Simulation summary

## β-Ga2O3(010) surface without terminating groups, etch step CHF3(g) → CF2 (near the surface, with no covalent bond to it) + F (on 2 Ga) + H (on 1 O) (CHF3 breaking its C-F bond), 1.37 nm² surface cell
rev-vdW-DF2//r2SCAN+rVV10 results
remark: not checked against measurements; the surface is metastable, as it has a lower form
energy of adsorption before reaction (negative = favourable): -0.51 eV
energy change on forming the product from the separated reactants: -0.03 eV

## a-SiO2 surface at a coverage of 4.1 Si-CH3 nm⁻², etch step (*O)2Si(CH3)2 + H2O(g) → (*O)2Si(CH3)(OH) + CH4(g) (H2O replacing CH3), fourfold-coordinated Si, initially 1.64/1.65 Å from its O neighbors and 1.84/1.85 Å from its C neighbors, 1.85 Å bond dissociates, 1.45 nm² simulation cell
HSE06-D3(BJ)//r2SCAN+rVV10 with a ωB97M-V cluster correction results
remark: not checked against measurements; one patch of a glass that a learned potential made; one site of one small amorphous model
energy of adsorption before reaction (negative = favourable): -0.41 eV

## NH2/NH-terminated β-Si3N4(10-10) (4.5 NH2/nm², 4.5 NH/nm²), etch step (*N)2SiF2 + HF(g) → (*N)SiF3 + *NH (HF breaking the Si-N back bond, with a neighbouring group of the surface as the proton's relay; once the site has reacted with 1 HF), 1.32 nm² surface cell
r2SCAN+rVV10 results
remark: not checked against measurements
energy of adsorption before reaction (negative = favourable): -0.93 eV
energy change on forming the product from the separated reactants: -1.12 eV

## Si0.5Ge0.5(100) terminated by Si(OH)–Ge(H) dimers, on alternate sides of the row, etch step (*GeH)(*Si)2Si(OH) + H2O(g) → (*GeH)(*Si)Si(OH)2 + *SiH (H2O breaking the Si-Si back bond), initial Si coordination: O at 1.66, Si at 2.35, Si at 2.37, Ge at 2.47 Å, lateral cell area 1.22 nm²
RPBE//r2SCAN+rVV10 results
remark: not checked against measurements; one random arrangement of the alloy
adsorption energy of the reactant in the initial state, negative when bound: -0.21 eV
energy of the product relative to the separated reactants: 0.00 eV
E_rxn at the lowest-energy site found, separated reactants → product: -0.03 eV

## GaN(0001) surface with spectator H adatoms away from the reaction site, reaction N2H4(g) + C2H5* → N2H3* + C2H6(g) (exchange with a surface group; the molecule's H atom bonds to the surface group's C atom, and the rest of the molecule stays on the surface) at a surface Ga atom, 0.75 ML H coverage, H on an adjacent Ga, 1.05 nm² surface cell
r2SCAN+rVV10 results
remark: not checked against measurements
ΔE_ads before reaction (negative if bound): -1.96 eV
reaction energy from separated reactants to separated products: -0.63 eV
reaction energy from separated reactants to adsorbed products, before desorption: -0.74 eV
product desorption energy: 0.11 eV

## hydroxylated hexagonal La2O3(0001), with 10.0 OH per nm², reaction O-ZrCl3* + H2O → O-ZrCl2(OH)* + HCl (co-reactant's ligand exchange; following O-H* + ZrCl4 → O-ZrCl3* + HCl; the grafted Zr is bonded to one O and two OH of the surface), 1.20 nm² cell
ωB97M-V//r2SCAN+rVV10 results
remark: not checked against measurements
ΔE_ads before reaction (negative if bound): -0.89 eV
reaction energy from separated reactants to separated products: 0.61 eV
reaction energy from separated reactants to adsorbed products, before desorption: 0.11 eV
product desorption energy: 0.50 eV

## clean (110) face of GaAs, reaction CCl4(g) → CCl3* + Cl* (dissociative adsorption; CCl3 goes to the As atom and Cl to the Ga atom) at two top atoms that face each other across a trough (bare Ga and bare As), 1.35 nm² surface cell
HSE06-D3(BJ)//r2SCAN+rVV10 results
remark: not checked against measurements
ΔE_ads before reaction (negative if bound): -0.57 eV
E(product) − E(separated reactants): -1.67 eV

## amorphous AlOF model, ligand transfer F* + HI → I* + HF, which hands I to a top Al atom (originally bonded to 4 F and 2 O), 1.39 nm² surface cell
HSE06-D3(BJ)//r2SCAN+rVV10 results
remark: not checked against measurements; one site of one small amorphous model; the starting site has a lower form
adsorption energy of the reactant in the initial state, negative when bound: -0.77 eV
reaction energy from the separated reactants to the separated products: 0.25 eV
reaction energy from the separated reactants to the adsorbed products, before desorption: 0.23 eV
E_des of the gaseous product: 0.02 eV

## clean AlN(11-20), reaction SiH2Cl2(g) → SiH2Cl* + Cl* (dissociative adsorption; SiH2Cl goes to the N atom and Cl to the Al atom) at two bonded surface atoms (bare Al and bare N), 1.07 nm² cell
RPBE//r2SCAN+rVV10 results
remark: not checked against measurements
pre-reaction adsorption energy (negative = energetically favorable): -1.32 eV
E(product) − E(separated reactants): -1.66 eV

## InN(0001) 2×2 (N adatoms, H-covered), reaction CH3(g) + H* → CH4(g) (abstraction by a radical) at a surface N adatom, 1.30 nm² surface cell
rev-vdW-DF2//r2SCAN+rVV10 results
remark: not checked against measurements; an electron probably moves on adsorption; the surface has already gained unpaired spins
ΔE_ads before reaction (negative if bound): -0.81 eV

## (2×1)-reconstructed Ge(100) surface with each dimer atom capped by a single H, etch step (*Ge)2(*GeH)Ge• + CF4(g) → (*Ge)2(*GeH)GeF + CF3(g) (the dangling bond taking F from CF4), 1.28 nm² surface cell
RPBE//r2SCAN+rVV10 results
remark: not checked against measurements
energy of adsorption before reaction (negative = favourable): 0.16 eV
reaction energy from separated reactants to separated products: 0.63 eV
reaction energy from separated reactants to adsorbed products: 0.84 eV
desorption energy of the gas-phase product: -0.21 eV

## hydroxylated monoclinic ZrO2(001) slab with 7.5 bridging OH per square nanometre, etch step HF(g) → F (on 1 Zr) + H (on 1 O) (HF splitting its H-F bond, starting over Zr and O), 1.07 nm² surface cell
rev-vdW-DF2//r2SCAN+rVV10 results
remark: not checked against measurements
energy of adsorption before reaction (negative = favourable): -0.63 eV
energy change on forming the product from the separated reactants: -1.37 eV

## clean (110) face of GaAs, reaction Ga(CH3)3(g) → Ga(CH3)2* + CH3* (dissociative adsorption; Ga(CH3)2 goes to the N atom and CH3 to the Ga atom) at two bonded surface atoms (bare Ga and bare N), 1.35 nm² surface cell
RPBE//r2SCAN+rVV10 results
remark: not checked against measurements; the adsorbed state is at another site
ΔE_ads before reaction (negative if bound): 0.18 eV

## hydrogen-terminated 4H-SiC(0001) with one Si-H bond per top-layer Si atom, etch step (*C)SiF3 + HF(g) → *CH + SiF4(g) (HF breaking the last Si-C back bond; once the site has reacted with 2 HF), 0.98 nm² surface cell
RPBE//r2SCAN+rVV10 results
remark: not checked against measurements; on the hexagonally stacked one of this polytype's two terraces
energy of adsorption before reaction (negative = favourable): -0.04 eV

## Si(110) with a monolayer of H (one on each outermost Si atom), etch step (*Si)(*SiH)2SiH + NF2(g) → (*Si)(*SiH)2Si• + NHF2(g) (NF2• taking H), 1.25 nm² surface cell
HSE06-D3(BJ)//r2SCAN+rVV10 with a CCSD(T) cluster correction results
remark: not checked against measurements
energy of adsorption before reaction (negative = favourable): -0.10 eV
reaction energy from separated reactants to separated products: 0.12 eV
reaction energy from separated reactants to adsorbed products: -0.05 eV
desorption energy of the gas-phase product: 0.17 eV

## hydroxylated monoclinic HfO2(-111), with 2.3 terminal OH and 2.3 bridging OH per nm², reaction O-Zr(C5H5)(NMe2)2* + H2O → O-Zr(C5H5)(NMe2)(OH)* + HNMe2 (co-reactant's ligand exchange; following O-H* + ZrCp(NMe2)3 → O-Zr(C5H5)(NMe2)2* + HNMe2; the grafted Zr is bonded to two O of the surface), 1.31 nm² cell
RPBE//r2SCAN+rVV10 results
remark: not checked against measurements
ΔE_ads before reaction (negative if bound): -0.60 eV
reaction energy from separated reactants to separated products: -1.74 eV
reaction energy from separated reactants to adsorbed products, before desorption: 0.43 eV